Q: What does PET-OMAD-S (machine-learned potential) give for CdPb4S4Se in R3m?
A: The lowest optical phonon at the zone centre (negative if imaginary) is 33.25 cm⁻¹.